First-principles data

At the SevenNet-0 (machine-learned potential) level, Ba5ZnCd5 (space group Amm2) (+1% biaxial strain in the (001) plane) shows an atomic volume of 36.9 A^3/atom.
At the GGA-PBEsol level, Cs2MgGeS4 (space group I-42m) shows a harmonic average of the effective mass of holes over crystal directions of 0.819 m_e, a polycrystalline shear modulus in the Voigt-Reuss-Hill approximation of 12.11 GPa, a VRH-averaged elastic modulus E of 31.34 GPa, a C11 of 44.20 GPa and a C12 of 10.61 GPa.
According to TM, monoclinic magnesium tungsten oxide (uniaxially strained by -1% along [010]) (remark: doubtful) has a harmonic average of the effective mass of holes over crystal directions of 3.583 m_e.
At the HSE06 level, chalcopyrite CdSiAs2 (space group I-42d) shows a computed smallest valence-to-conduction band gap at the same k-point of 1.459 eV and a median photon energy hν for optical transitions of 4.239 eV. When it is measured, the band gap is 1.51 eV (chalcopyrite).
According to r²SCAN, AlInBi4Se8 (space group P2/m) (+2% uniaxial deformation along [100], cell otherwise fixed) has a mean nearest-neighbour distance of 2.715 Å, a shortest center-to-vertex distance in the In coordination polyhedron of 2.755 Å and a longest In bond length in the first coordination shell of 2.849 Å.
At the PET-MAD-S 1.6 (machine-learned potential) level, AuNi2InSn4 (space group P-3m1) (-0.5% (11-20) biaxial strain) shows an E_strain of 0.447 meV per atom and an average in-plane stress (tensile positive) of -0.722 GPa.
According to LDA, MnGeSe4 (space group C2/m) (FM state) has a magnetization M of 0.41 μ_B/atom.
At the GGA-PBEsol level, La2Pd6In (space group P-3m1) shows a polycrystalline shear modulus in the Voigt-Reuss-Hill approximation of 33.35 GPa, a VRH-averaged elastic modulus E of 90.84 GPa, a C11 of 184.5 GPa, a C12 of 82.53 GPa, a C13 of 82.11 GPa and a C33 of 135.4 GPa.
At the vdW-DF2 level, BaLaFeNbO6 (space group I-4) shows an average DOS within approximately ±0.2 eV of the Fermi level of 0.367 states/eV per atom, a spin polarization near the Fermi level of -100 % and a highest spin moment of any atom of 3.560 μ_B.
At the LDA level, CrIn2Se2S2 (space group Imma) (ferromagnetic (110) planes stacked antiferromagnetically) shows a magnetization M of 0.00 μ_B/atom.
According to r²SCAN, tetragonal magnesium difluoride (+3% (110) biaxial strain) has a strain perpendicular to the (110) plane of -1.081 %.
At the MACE-MPA-0 (machine-learned potential) level, LaMn2Si2N (space group Cmmm) (uniaxially strained by +0.5% along [100]) shows an E_strain of 0.291 meV per atom and a tension-positive uniaxial stress of 1.286 GPa.
According to HSE06, InB3N4 (space group Amm2) has an atomic volume of 9.7 A^3/atom.
At the HSE06 level, Ca3In4O9 (space group R32) shows a computed bandgap energy of 3.14 eV.
According to PET-MAD-S 1.6 (machine-learned potential), Nb4GaC3 (space group P63/mmc) (remark: without LO-TO splitting) has a highest Γ-point phonon frequency of 591 cm⁻¹.
At the r2SCAN+rVV10 level, HfVSeTe3 (space group Pm) (on the lattice of HfNbSeTe3) shows an average DOS within approximately ±0.2 eV of the Fermi level of 0.363 states/eV per atom, a spin polarization near the Fermi level of 49.62 %, a polycrystalline shear modulus in the Voigt-Reuss-Hill approximation of 16.12 GPa, a VRH-averaged elastic modulus E of 40.27 GPa, a highest spin moment of any atom of 1.779 μ_B and a Poisson's ratio νH in the Hill approximation of 0.249.